Calculated properties

zinc-blende GaSb (space group F-43m), Sn on Ga's site, charge +1, no free-carrier scattering by PBEsol (partly with r2SCAN force constants) + T-matrix and Boltzmann transport (remark: the same calculation in r2SCAN missed its lab check on dopants that give free carriers; the defect's scattering is probably a little low; the host's gap nearly or wholly closes in this functional) => defect concentration for a 10% reduction in lattice thermal conductivity at room temperature 3.6e+19 cm^-3, defect concentration for a 50% reduction in lattice thermal conductivity at room temperature 6.2e+20 cm^-3
gaseous ZnEt(OtBu), name: (tert-butoxo)(ethyl)zinc by ωB97M-V//ωB97X-D3(BJ) (remark: not checked against measurements) => IE_v 9.05 eV, adiabatic ionisation potential (AIP) 8.63 eV
the reaction Ru(acac)3* + H* → Ru(acac)2* + Hacac* on Ru(10-11), Hacac: acetylacetone (enol), acac: acetylacetonate by rev-vdW-DF2 (remark: this method puts whole depositions too far uphill; close to its periodic image, so may depend on the cell's size) => ΔE of reaction with adsorbates at infinite separation 0.02 eV
thermal Rh ALD on Rh(111) (Rh(acac)3 + H2O), doses: 10 Pa for 2 s then 100 Pa for 10 s, with 5 s purges, acac: acetylacetonate by a mean-field microkinetic model on rev-vdW-DF2 (worse than guessing on published processes) (remark: this model missed its lab check; the model has no sink for the precursor's carbon, so any that stays limits growth; no sign that the precursor is stable; rests on which adsorbates are assumed to crowd each other; the precursor may go on decomposing, so the real window may end far lower; the film may be impure) => T_max of the ALD window (temperature scan from 50 to 400 °C) 400 °C
InGaZnO4 (amorphous, quench rate = 270 K/ps), In atom (bonded to 5 O and 1 H; to 6 O without the defect; 2.31 Å from the defect) at an O vacancy holding two H (charge 0; as two H on metals; the missing O was bonded to 2 In, 1 Ga and 1 Zn; nearest metals Ga at 1.8 Å, In at 2.2 Å, In at 2.3 Å, Zn at 2.3 Å and In at 3.6 Å) by r2SCAN meta-GGA (remark: not checked against measurements; a learned potential made the glass; with the core hole its sign may differ) => In 1s BE shift (initial state only) vs. mean In BE of the defect-free film 0.60 eV, ΔE_B(In 1s, initial state) with respect to the same site in the defect-free cell 0.50 eV
wurtzite BeO, point defect Mg_Be, neutral by HSE06 (partly with r2SCAN force constants) + T-matrix (remark: not checked against measurements) => phonon-scattering resonance frequency f_res 6.5 THz
hydrolysis of the Si–N bond in the silicon nitride cluster model SiF3-NH2 by water in aqueous solution, 3 further explicit waters, in pure water, associative path by ωB97M-V/C-PCM//B3LYP-D4 (remark: this method missed its lab check; in ωB97M-V/SMD it lies below a neighboring minimum, so is no barrier from that side) => ΔG‡(TS2, H transfer) measured from the separated reactants at 25 °C 23.0 kJ/mol, ΔG(TS3, 2 H transfers) vs. separated reactants at 25 °C 22.3 kJ/mol
freestanding Hf0.5Zr0.5O2 membrane with (100) faces and 8 cation layers, derived from the polar oIII polymorph (Pca2_1), polar axis c, Hf and Zr in alternate planes, bare by HSE06 on r2SCAN+rVV10 geometries (remark: not checked against measurements) => specific surface energy (mean of both faces) 1.46 J/m2, ΔE vs. bulk monoclinic (P21/c) 356.0 meV per cation, relative energy of the parent bulk polymorph, referenced to bulk monoclinic P21/c 66.5 meV per cation, E_vac(P+ face) − E_vac(P− face) -0.30 eV
amorphous Al2O3 on an amorphous SiO2 substrate, Si atom (bonded to 4 O at 1.59 to 1.64 Å; 6.0 Å into the amorphous SiO2 from the interface) in a stack by r2SCAN ΔSCF on HSE06 geometries (remark: atoms' shifts narrowly missed their lab check; one small model of the interface; the frozen core made Si's shifts 12% too large in test molecules) => ΔBE(Si 2p) vs. the amorphous SiO2 interior mean -0.15 eV
monoclinic ZrO2 (space group P21/c), interstitial C, charge -1, spin 1/2, about C1 symmetry, nucleus: O with 3 Zr at 2.06 to 2.10 Å, 3.58 Å from the atom with the most spin by r2SCAN on HSE06 geometries (remark: this charge is never the stable one; in a test radical the isotropic part was over 25% off the all-electron value) => isotropic ¹⁷O HFCC -5.88 MHz, electron–nuclear dipolar coupling constant T for ¹⁷O (A∥ = A_iso + 2T) -3.10 MHz
gaseous n-C3F7OCF=CF2⁻, doublet, anion of: perfluoro(propyl vinyl ether) by ωB97X-D3(BJ) => zero point energy (ZPE) 1.645 eV
gas-phase electron-impact dissociative ionization MnI(CO)3 + e⁻ → CO⁺ + MnI(CO)2 + 2e⁻ by PBE0-D3(BJ)//ωB97X-D3(BJ) (remark: not checked against measurements; a ground state's spin is unsure) => 0 K thermochemical limit for the reaction 14.70 eV
gaseous MoCl2(CO)3, name: tricarbonyldichloromolybdenum by binary-encounter-Bethe (BEB) theory on Hartree-Fock orbitals with an ωB97M-V threshold (remark: not checked against measurements; Hartree-Fock's electronic state may differ from DFT's; a ground state's spin is unsure) => peak value of the total electron ionisation cross-section Q_ion 17.7 Å², electron impact energy at maximum σ_ion 83 eV
NH2 adsorption on Si-terminated MnP-type RhSi(011), axes ordered b < a < c by rev-vdW-DF2 => shortest N–Si bond length between adsorbate and surface 1.72 Å, d_N–H of the adsorbed species 1.02 Å
gas-phase ion-pair formation e⁻ + B(iPr)Cl2 → B(iPr)Cl⁺ + Cl⁻ + e⁻ by CCSD(T)//ωB97X-D3(BJ) (remark: not checked against measurements) => 0 K thermochemical limit for the reaction 8.17 eV
gas-phase dissociation guan⁻ → (CH3)2CHNCNCH(CH3)2⁻ + NMe2, parent molecule: the neutral radical of the N,N'-diisopropyl-2-dimethylamidoguanidinato ligand by ωB97M-V//ωB97X-D3(BJ) (remark: not checked against measurements) => dissociation energy at 0 K 3.25 eV
GaN, layered hexagonal, buckling suppressed by constraint, La dopant on 4.17% of cation sites, stress-free, one quasi-random Ga46La2N48 cell by DFT-LDA (remark: not checked against measurements) => relative energy with respect to the wurtzite phase 460.7 meV per formula unit
pristine Mo(110), inhibitor layer of 2,2,6,6-tetramethyl-3,5-heptanedione (enol) (bound by Hthd → C11H19O2* + ½ H2), 1.54 nm² cell by r2SCAN+rVV10 (remark: this method missed its lab check on layers' densities and losses) => saturation density of molecules, until sites are exhausted or further molecules bind over 2.0 eV more weakly than the first 1.3 molecules per nm²
organosilicate glass (SiCOH) with one methyl group to three Si (modelled as Si30C10O55H30), one HF molecule, at one cell's bottleneck, centred 2.55 Å from the nearest atom of the undisturbed glass, closest contact H to O 2.01 Å by r2SCAN+rVV10 (remark: not checked against measurements; the glass is a bond-switching model; a lower path may be missing) => activation energy for permeation, from the gas phase to the top of the easiest path through the glass -0.24 eV, activation energy for diffusion, from the most stable site to the top of the easiest path through the glass 0.37 eV, zero-point energy correction to the permeation barrier 0.04 eV
H2O adsorbed on amine-functionalized monoclinic HfO2(001) with bridging NH2 and bridging OH at 3.8 and 3.8 per nm², respectively, coverage 0.95 per nm², intact by rev-vdW-DF2//r2SCAN+rVV10 (remark: not checked against measurements; the surface is metastable, as it has a lower form; at best metastable, as a reacted form is lower in r2SCAN+rVV10) => adsorption energy (negative if bound) -0.73 eV
Ruddlesden-Popper form of Sr2HfO4, (001) film at -2% biaxial strain, space group Pbca, the ideal Ruddlesden-Popper cell's axes a ≤ b, single domain at 0 K and fixed strain by DFT-LDA (remark: not checked against measurements) => orientationally averaged static dielectric constant 22.0, static ε_r perpendicular to the film surface 13.8, static dielectric tensor component ε_aa 26.1, static permittivity ε_b 26.1, c-axis static κ 13.8
tetragonal ZrO2:Ti (P42/nmc, Ti at 12.5% of cations), clamped to the polar phase's (001) plane at -2% biaxial strain, in its own lowest orientation, one quasi-random Zr28Ti4O64 cell by HSE06 on r2SCAN+rVV10 geometries (remark: not checked against measurements) => calculated energy gap (counting any defect levels) 4.83 eV
surface reaction cyclo[CCHCHCHCH](ads) → cyclo[CCCHCHCH](ads) + H(ads) on NiSi(111) with mixed Ni/Si termination by rev-vdW-DF2 (remark: not checked against measurements) => ΔE of reaction with adsorbates at infinite separation -0.51 eV
aqueous reaction H3PO4 + Ga(OH)2(NHGa(OH)2(H2O))(H2O) → P(O)(OH)2(OGa(OH)2(H2O)) + Ga(OH)2(NH2)(H2O), undissociated molecules at 1 mol/L in pure water, no explicit solvent by DLPNO-CCSD(T)/CBS//B3LYP-D4 plus ωB97M-V/SMD solvation (remark: checked against only a few measurements) => Gibbs free energy of reaction at 25 °C -50.1 kJ/mol
cubic ScNi2Ga (space group Fm-3m, no. 225) by r2SCAN meta-GGA (remark: not checked against measurements) => ballistic conductance per unit area across the (001) plane 0.759 ×10¹⁵ S/m², ballistic conductance per unit area across the (110) plane 0.866 ×10¹⁵ S/m², ballistic conductance per unit area across the (111) plane 0.935 ×10¹⁵ S/m², ⟨G/A⟩ in the ballistic limit, averaged over all plane normals 0.861 ×10¹⁵ S/m²
the gas-phase dissociative ionization e⁻ + ZnHMe → ZnH + CH3⁺ + 2 e⁻ by CCSD(T)//ωB97X-D3(BJ) (remark: not checked against measurements) => 0 K thermochemical limit for the reaction 13.04 eV
abstraction reaction Zn(C2H5)2 + OH → Zn(CH3CH)(C2H5) + H2O in the gas phase by ωB97M-V//ωB97X-D3(BJ) => ΔH_rxn at 298 K -93.4 kJ/mol, free enthalpy of reaction Δ_rG at 100 °C and 1 bar -101.6 kJ/mol, free enthalpy of reaction Δ_rG at 200 °C and 1 bar -103.7 kJ/mol, free enthalpy of reaction Δ_rG at 300 °C and 1 bar -105.9 kJ/mol, free enthalpy of reaction Δ_rG at 400 °C and 1 bar -108.0 kJ/mol
amorphous SiO2 with 4.1 OH per 100 Å² of surface, tetrakis(ethylmethylamido)hafnium adsorbed on a full inhibitor layer of acetic acid (bound by AcOH + OH* → C2H3O2* + H2O; 3.4 per nm²), 1.45 nm² cell by HSE06-D3(BJ)//r2SCAN+rVV10 (remark: not checked against measurements; one patch of a glass that a learned potential made; the slab has a lower form) => adsorption energy of the intact molecule, negative when bound -0.97 eV
two-atom system of uncharged Sr and Mo in free space, lowest electronic state found, head-on collision, by centre-of-mass energy by scalar-relativistic ωB97M-V (remark: not checked against measurements) => turning-point distance for a collision energy of 1000 eV 0.651 Å, turning-point distance for a collision energy of 3000 eV 0.4656 Å
Si(100)-(2×1) with the dangling bond of each dimer atom saturated by H, band of the antisymmetric deformation of CH3 bonded to Si (6 modes per cell) at the reacting site after the step Si-H* + SiMe3Cl → Si-SiMe3* + HCl, 1.2 nm² cell by r2SCAN+rVV10 (remark: the product may have lower forms) => ν̃_harm of the band's lowest-wavenumber component 1428 cm⁻¹, harmonic wavenumber of the highest mode in the band 1452 cm⁻¹
Y interstitial in a-TiN, relaxed from the largest voids, mean over sites by PBEsol on r2SCAN geometries (remark: not checked against measurements; a learned potential made the glass; the glass settled further at some sites) => solution energy referenced to bulk Y -1.51 eV
amorphous Al2O3 with 7.2 OH per 100 Å² of surface, reaction acetone → acetone* (bound by its C and its O), 1.11 nm² cell, gas at 10 Pa by transition-state theory on r2SCAN+rVV10 (remark: this method missed its lab check on sticking probabilities; a lower path may exist; includes a surface proton's move; one patch of a glass that a learned potential made; the product can fall back, so it assumes a further step that takes 1 s; the slab has a lower form) => log10 of the net turnover frequency in s⁻¹ at 150 °C, neglecting competing reactions -6.8, log10 of the net turnover frequency in s⁻¹ at 250 °C, neglecting competing reactions -8.4, log10 of the net turnover frequency in s⁻¹ at 350 °C, neglecting competing reactions -9.5, log10 of the net turnover frequency in s⁻¹ at 450 °C, neglecting competing reactions -10.3